Within B3LYP-D4/C-PCM with no outer waters, aqueous [Ru(C10H8N2)(H2O)4]³⁺ (octahedral, doublet, ligand bound by 2 ring N; ligand, in any protonation state: 2,2′-bipyridine) is found to have a highest harmonic wavenumber of 3784 cm-1. Within ωB97M-V//r2SCAN+rVV10, the etch step (*O)3Si(OH) + HF(g) + HF(g) → (*O)3SiF + HF(g) + H2O(g) (HF replacing OH, with a second HF as the proton's relay) on OH-terminated a-SiO<sub>2</sub>, 4.1 OH/nm² (at a site where one Si atom starts bonded to O at 1.60, O at 1.63, O at 1.64, O at 1.64 Å, 1.45 nm² cell) (remark: not checked against measurements; one patch of a glass that a learned potential made; one site of one small amorphous model; the surface is metastable, as it has a lower form) is found to have a co-adsorption energy of both molecules before reaction (negative if bound) of -1.15 eV, a reaction energy (from the separated reactants to the separated products) of -0.27 eV, a reaction energy (from the separated reactants to the adsorbed products, before desorption) of -1.47 eV and a desorption energy of both gaseous products of 1.20 eV. Within r2SCAN ΔSCF on r2SCAN+rVV10 geometries, a Cl atom (in Cl3Hf; bonded to Hf; Cl-Hf 2.29 Å) of the adsorbed product of the step HfCl4 → HfCl3* + Cl* on bare Ge(100) slab with p(2×2) dimer buckling (coverage 0.78 per nm²) (remark: not checked against measurements; the product may have lower forms; less sure, as electrons probably drifted into a level that the hole pulls down) is found to have a core-level Cl 2p3/2 binding-energy shift (relative to Cl bonded to Hf in gaseous HfCl4) of -2.15 eV and a final-state (screening) part of the Cl 2p3/2 shift (relative to Cl bonded to Hf in gaseous HfCl4) of -1.85 eV. Within r²SCAN, the Σ7 (111) twist grain boundary in diamond-cubic C is found to have a radius of the largest interstitial hole, to the nearest nucleus of 1.69 Å.